## interstitial C at a high-Σ asymmetric grain boundary in bcc Mo (Σ75, (3 4̄ 0)/(2 1̄1 10), 52.2°), site ranked 1 of 140 from the most stable by a learned potential, 0.67 solute atoms per nm²
r²SCAN results
remark: not checked against measurements
energy change on moving the solute from its most stable site in bulk Mo to this site (negative if bound): -2.40 eV

## gas-phase dissociative ionization e⁻ + (CH2SiCl2)2 → C2H3Cl4Si2⁺ (SMILES Cl[Si]1(Cl)[CH][Si](Cl)(Cl)C1) (rearranged) + H + 2 e⁻, parent molecule: 1,1,3,3-tetrachloro-1,3-disilacyclobutane
ωB97M-V//ωB97X-D3(BJ) results
remark: not checked against measurements
Eth (thermochemical, 0 K): 12.62 eV